Calculated properties

With r2SCAN+U, we obtain for BaCo2V2O8 (barium cobalt vanadate) [I41/acd] (T/K = 600) a cubic forces at classical thermal displacements percent of harmonic of 21, a four phonon percent of heat carrying phonons scattering of 11 and a tunnelling percent of conductivity of 43. Calculations on SmPO4 [P21/c] (at 600 K) with r2SCAN yield a cubic forces at classical thermal displacements percent of harmonic of 18, a four phonon percent of heat carrying phonons scattering of 15 and a tunnelling percent of conductivity of 25.